Calculated properties

Compound  Symmetry  Method  E_f [eV atom⁻¹]
TlCaAsI6  P312  r2SCAN+rVV10  -0.82
MoPd6Ag  P4/mmm  r2SCAN  -0.08